First-principles data

Within HSEsol, the (100) surface of Cs2SnCl2At2 (I4/mmm) (13.9 Å film) is found to have a calculated minimum direct energy gap of 2.377 eV.